Calculated properties

ωB97M-V/SMD//B3LYP-D4 gives the aqueous-phase Si-H cleavage reaction between NH3 and the SiH(SiH3)2-H cluster representing silicon (extra explicit H2O: 3, etchant: 1 mol/L, pathway: direct, no adduct) (remark: this method missed its lab check; rough, as its top isn't a saddle) a Gibbs energy barrier at 25 °C (largest rise from the reactants or any minimum reached first) of 163.2 kJ/mol, a log10 of the Eyring rate per bond in s⁻¹ (25 °C, 1 mol/L of etchant) of -15.8 and a log10 of the second-order Eyring rate constant per bond in L mol⁻¹ s⁻¹ (25 °C, dilute limit) of -15.8.